## La2NiPdZn (Cm)
PBEsol results
volume: 20.9 Å³/atom

## CsRb3F8 (Immm)
r2SCAN results
volume: 19.3 Å³/atom